Simulation summary

When an O atom (of a hydroxyl; neighbours Zn at 2.01 Å (which has 4 O), In at 2.27 Å (5 O), In at 2.62 Å (7 O); H at 0.970 Å; 0.97 Å from the defect) at interstitial H (charge +1; as a hydroxyl; nearest metals Zn at 2.4 Å, In at 2.7 Å, In at 2.8 Å, Zn at 2.9 Å and Ga at 3.2 Å) in amorphous multicomponent oxide with In, Ga and Zn cations in a mole ratio of 1:4:1 (1 eV broadening applied, energy calibrant: measured ZnO peak) is calculated with LAK with a full core hole on r2SCAN geometries (remark: not checked against measurements; a learned potential made the glass), the maximum cross-section σ$_{max}$ of the 1st of 2 O K-edge absorption peaks is 1.69 Mb and the oxygen K-edge photoabsorption cross section at peak 2 of 2 is 0.70 Mb.

When an O atom (neighbours Ga at 1.86 Å (which has 4 O), In at 2.10 Å (4 O), In at 2.14 Å (5 O)) in amorphous InGaZnO4 of low density (5.53 g/cm³) (defect-free, quenched sample 6, 1 eV broadening, energy scale calibrated to ZnO's measured peak) is calculated with LAK with a full core hole on r2SCAN geometries (remark: not checked against measurements; a learned potential made the glass), the maximum cross-section σ$_{max}$ of the 1st of 2 O K-edge absorption peaks is 1.24 Mb and the oxygen K-edge photoabsorption cross section at peak 2 of 2 is 0.67 Mb.

When an O atom (neighbours Ga at 1.88 Å (which has 4 O), Ga at 2.01 Å (4 O), Zn at 2.07 Å (4 O), In at 2.24 Å (5 O); 2.52 Å from the defect) at an O vacancy (charge +2; the missing O was bonded to 2 Ga and 1 Zn; nearest metals Ga at 1.8 Å, Zn at 1.9 Å, Ga at 2.7 Å, Ga at 2.7 Å and Ga at 3.4 Å) in amorphous multicomponent oxide with In, Ga and Zn cations in a mole ratio of 2:1:1 (1 eV broadening applied, energy calibrant: measured ZnO peak) is calculated with r2SCAN with half a core hole (remark: not checked against measurements; a learned potential made the glass), the maximum cross-section σ$_{max}$ of the 1st of 2 O K-edge absorption peaks is 1.38 Mb and the oxygen K-edge photoabsorption cross section at peak 2 of 2 is 1.36 Mb.

We ran r2SCAN with a full core hole on an O atom (neighbours In at 2.09 Å (which has 6 O), In at 2.12 Å (6 O), In at 2.12 Å (6 O)) in amorphous indium-zinc oxide (2:1 In:Zn) (quenched structure 7, no defects, broadening of 1 eV, energy axis shifted so the ZnO peak matches experiment) (remark: not checked against measurements; a learned potential made the glass) and found that its maximum cross-section σ$_{max}$ of the 1st of 2 O K-edge absorption peaks is 1.15 Mb and its oxygen K-edge photoabsorption cross section at peak 2 of 2 is 0.81 Mb.